gas-phase electron-impact dissociative ionization Cu(OAc)2 + e⁻ → OAc⁺ (rearranged) + Cu(OAc) + 2e⁻; B2GP-PLYP-D3(BJ)//ωB97X-D3(BJ) (remark: not checked against measurements); thermochemical threshold energy at 0 K: 10.64 eV
dissociative electron capture by gaseous WO(OH) to give W(OH)⁻ and atomic oxygen; ωB97M-V//ωB97X-D3(BJ) (remark: not checked against measurements); thermochemical threshold energy at 0 K: 6.60 eV
the gas-phase dissociative ionization e⁻ + Si(OH) → Si + OH⁺ + 2 e⁻; B2GP-PLYP-D3(BJ)//ωB97X-D3(BJ) (remark: not checked against measurements); thermochemical threshold energy at 0 K: 17.95 eV
the gas-phase dissociative electron attachment e⁻ + AlCp → Al + Cp⁻; CCSD(T)//ωB97X-D3(BJ) (remark: not checked against measurements); thermochemical threshold energy at 0 K: 2.20 eV
the gas-phase dissociative ionization e⁻ + OsO2F → OsO2 + F⁺ + 2 e⁻; B2GP-PLYP-D3(BJ)//ωB97X-D3(BJ) (remark: not checked against measurements); thermochemical threshold energy at 0 K: 22.41 eV
gas-phase dissociative electron attachment e⁻ + SnMe3(O2CH) → SnMe2(O2CH)⁻ + CH3; B2GP-PLYP-D3(BJ)//ωB97X-D3(BJ) (remark: not checked against measurements); thermochemical threshold energy at 0 K: 0.61 eV
gas-phase ion-pair formation e⁻ + TiCl3(OtBu) → TiCl2(OtBu)⁺ + Cl⁻ + e⁻; r²SCAN-D4//ωB97X-D3(BJ) (remark: not checked against measurements); thermochemical threshold energy at 0 K: 8.32 eV
dissociative electron attachment to gas-phase NbBr yielding Br⁻ and Nb; B2GP-PLYP-D3(BJ)//ωB97X-D3(BJ) (remark: not checked against measurements); thermochemical threshold energy at 0 K: 0.77 eV
gas-phase dissociative ionization e⁻ + SiHMeCl2 → SiHMeCl⁺ + Cl + 2 e⁻; B2GP-PLYP-D3(BJ)//ωB97X-D3(BJ) (remark: not checked against measurements); thermochemical threshold energy at 0 K: 11.96 eV
gas-phase dissociative electron attachment e⁻ + n-C3F7OCH3 → CH3OCFCF2CF3 + F⁻, parent molecule: heptafluoropropyl methyl ether; PBE0-D3(BJ)//ωB97X-D3(BJ) (remark: not checked against measurements); thermochemical threshold energy at 0 K: 1.75 eV
gas-phase dissociative ionization e⁻ + Fe(CO)3(NCMe) → Fe(CO)3 + MeCN⁺ + 2 e⁻, NCMe: acetonitrile; PBE0-D3(BJ)//ωB97X-D3(BJ) (remark: not checked against measurements); thermochemical threshold energy at 0 K: 13.02 eV
gas-phase ion-pair formation e⁻ + MoMeCl2 → MoMeCl⁺ + Cl⁻ + e⁻; ωB97M-V//ωB97X-D3(BJ) (remark: not checked against measurements); thermochemical threshold energy at 0 K: 8.47 eV
gas-phase dissociative ionization e⁻ + GaH(OiPr) → Ga(OiPr)⁺ + H + 2 e⁻; r²SCAN-D4//ωB97X-D3(BJ) (remark: not checked against measurements); thermochemical threshold energy at 0 K: 9.81 eV
gas-phase dissociative ionization e⁻ + SiF(OMe)2 → SiF(OMe) + OCH3⁺ (rearranged) + 2 e⁻; CCSD(T)//ωB97X-D3(BJ) (remark: not checked against measurements); thermochemical threshold energy at 0 K: 9.97 eV
dissociative electron attachment to gas-phase PbF yielding F⁻ and Pb; r²SCAN-D4//ωB97X-D3(BJ) (remark: not checked against measurements; an atom's spin-orbit lowering may be too small); thermochemical threshold energy at 0 K: 0.90 eV
gas-phase DEA reaction FeF2(CO)2 + e⁻ → FeF(CO)2 + F⁻; B2GP-PLYP-D3(BJ)//ωB97X-D3(BJ) (remark: not checked against measurements; a ground state's spin is unsure; spin-contaminated); thermochemical threshold energy at 0 K: 1.41 eV
gas-phase dissociative ionization e⁻ + ZnPh → Zn⁺ + Ph + 2 e⁻; r²SCAN-D4//ωB97X-D3(BJ) (remark: not checked against measurements); thermochemical threshold energy at 0 K: 10.49 eV
gas-phase ion-pair formation e⁻ + AsCl2(NEt2) → AsCl(NEt2)⁺ + Cl⁻ + e⁻; ωB97M-V//ωB97X-D3(BJ) (remark: not checked against measurements); thermochemical threshold energy at 0 K: 6.37 eV
dissociative electron capture by gaseous HfBr3 to give HfBr2⁻ and atomic bromine; r²SCAN-D4//ωB97X-D3(BJ) (remark: not checked against measurements); thermochemical threshold energy at 0 K: 3.44 eV
gas-phase ion-pair formation e⁻ + SiI(NMe2)3 → SiI(NMe2)2⁺ + NMe2⁻ + e⁻; ωB97M-V//ωB97X-D3(BJ) (remark: not checked against measurements); thermochemical threshold energy at 0 K: 9.38 eV
gas-phase dissociative ionization e⁻ + EtCOOH → CH3CH2CO2⁺ (rearranged) + H + 2 e⁻, parent molecule: propionic acid; PBE0-D3(BJ)//ωB97X-D3(BJ); thermochemical threshold energy at 0 K: 11.67 eV
gas-phase dissociative ionization e⁻ + WO2H(OiPr) → WO2H + OiPr⁺ (rearranged) + 2 e⁻; PBE0-D3(BJ)//ωB97X-D3(BJ) (remark: not checked against measurements); thermochemical threshold energy at 0 K: 10.68 eV
gas-phase dissociative electron attachment e⁻ + V(NEtMe) → V⁻ + NEtMe; ωB97M-V//ωB97X-D3(BJ) (remark: not checked against measurements); thermochemical threshold energy at 0 K: 2.29 eV
the gas-phase dissociative electron attachment e⁻ + YCl3(NCMe) → YCl3⁻ + MeCN, NCMe: acetonitrile; ωB97M-V//ωB97X-D3(BJ) (remark: not checked against measurements); thermochemical threshold energy at 0 K: -0.11 eV
dissociative electron capture by C3F8 in the gas phase giving C2F5 + CF3⁻, parent molecule: octafluoropropane; r²SCAN-D4//ωB97X-D3(BJ) (remark: not checked against measurements); thermochemical threshold energy at 0 K: 2.09 eV
electron-induced heterolytic cleavage MoOCl(NH2) → MoCl(NH2)⁺ + O⁻ in the gas phase; CCSD(T)//ωB97X-D3(BJ) (remark: not checked against measurements; some of this molecule's thresholds have a large triples correction; a ground state's spin is unsure); thermochemical threshold energy at 0 K: 12.91 eV
electron-induced cleavage of a free Ni(C2H4)(CO)2 molecule into neutral Ni(C2H4)(CO), the CO⁺ fragment ion and 2 outgoing electrons; B2GP-PLYP-D3(BJ)//ωB97X-D3(BJ) (remark: not checked against measurements); thermochemical threshold energy at 0 K: 15.86 eV
electron-attachment-induced NH2 loss from gas-phase SiH(NH2)2 giving SiH(NH2)⁻; CCSD(T)//ωB97X-D3(BJ) (remark: not checked against measurements); thermochemical threshold energy at 0 K: 2.80 eV
the gas-phase dissociative electron attachment e⁻ + Ru(dmpd)2 → Ru(dmpd)⁻ + dmpd, dmpd: 2,4-dimethylpentadienyl; ωB97M-V//ωB97X-D3(BJ) (remark: not checked against measurements); thermochemical threshold energy at 0 K: 4.25 eV
gas-phase dissociative electron attachment e⁻ + AlH(SMe) → AlH + SMe⁻; ωB97M-V//ωB97X-D3(BJ) (remark: not checked against measurements); thermochemical threshold energy at 0 K: 0.43 eV
gas-phase dissociative ionization e⁻ + StBu → tBu + S⁺ + 2 e⁻, parent molecule: tert-butanethiyl radical; B2GP-PLYP-D3(BJ)//ωB97X-D3(BJ) (remark: not checked against measurements); thermochemical threshold energy at 0 K: 13.14 eV
the gas-phase dissociative ionization e⁻ + Mg(NMe2)(OH) → Mg(OH) + NMe2⁺ + 2 e⁻; CCSD(T)//ωB97X-D3(BJ) (remark: not checked against measurements; a ground state's spin is unsure; the ion is taken intact, though it has a lower isomer); thermochemical threshold energy at 0 K: 11.88 eV